Computed values

Calculations on TaNbTi₆Si₈ in No. 69 with AM05 (remark: doubtful: it includes the strain energy of another functional's geometry) yield an energy of formation of -0.6 eV per atom.
With PW91, we obtain for Zn₄TeSe₂S in No. 111 a calculated band gap of 1.1 eV.
With PBEsol, we obtain for CoMn in No. 221 a net moment of 2.0 μB per atom.
With vdW-DF-cx, we obtain for Ba₂BiSbS₆ in No. 12 a density of states within about 0.4 eV of the Fermi level of 0.290 states/eV per atom.
With r²SCAN, we obtain for a neutral Y interstitial in Y2PtZn in P4/mmm (32-atom cell) a density of states within about 0.4 eV of the Fermi level of 0.594 states/eV per atom.
Calculations on a (112̄0)-cut slab of TaC (thickness ≈ 11 Å, Ge substituted for the outermost C) with PBE yield a work function of 4.7 eV.
With PBEsol, we obtain for N_B in Fe₂AlB₂ MAB phase (10% N substitution) a density of states within about 0.4 eV of the Fermi level of 0.505 states/eV per atom, a spin polarisation near the Fermi level of -3.42 %, a net spin moment of the cell of 8.286 μB and a largest spin moment on one atom of 1.113 μB.
With PBEsol, we obtain for Pb₃S₂Se (112̄0) in No. 164 (8.4 Å thick layer) an ionization potential of 4.6 eV.
With PBEsol, we obtain for WAu in No. 221 a mean distance to the nearest neighbour of 2.773 Å, a mean distance from W to its 8 nearest neighbours of 2.773 Å and a mean distance from Au to its 8 nearest neighbours of 2.773 Å.
With LDA, we obtain for Zn₂GeS₄ (101) in No. 121 (14.0 Å thick layer) a calculated smallest direct gap of 2.385 eV.
Calculations on cubic TiS₂ in No. 227 with PBE yield a calculated band gap of 0.0 eV. In experiments on TiS2 (C6, P-3m1), the optical gap is 0.7 eV (298 K, Ti1+xS2, x near 0).
Calculations on a sheet of Mo2SSe3 in Cm (2 layers) with PBE+D3(BJ) (remark: doubtful) yield a mean electron mass of 0.71 electron masses.
With PBEsol, we obtain for hcp Cd (101̄0) (12.7 Å thick layer) a density of states within about 0.4 eV of the Fermi level of 0.311 states/eV per atom.
Calculations on Li₂SiO₃ (110) in No. 36 (4.6 Å thick layer) with PBE+D3(BJ) yield an electron affinity of 2.4 eV.
Calculations on GaAl₂P₃ (010) in No. 44 (5.8 Å thick layer) with HSE06@PBE yield an electron affinity of 4.8 eV.
Calculations on Ni (111) (5.9 Å thick layer) with PBE yield a net moment of 0.7 μB per atom.